Task: estimate the hybrid DFT (HSE06) result for Rb3Pm2ErS6 (#12) (remark: 4f levels left out).
Answer: computed minimum direct band gap 3.50 eV

Q: What does r2SCAN+rVV10 give for Bi2Sb2Te3 (R-3m)?
A: The zz component of the Bi electric-field-gradient tensor in its principal axis system is 4.75 ×10²¹ V/m², the (V_xx − V_yy)/V_zz at the Bi site is 0.00, the magnitude of the Bi quadrupole coupling constant is 48.5 MHz and the highest ν_NQR(Bi) is 8.08 MHz.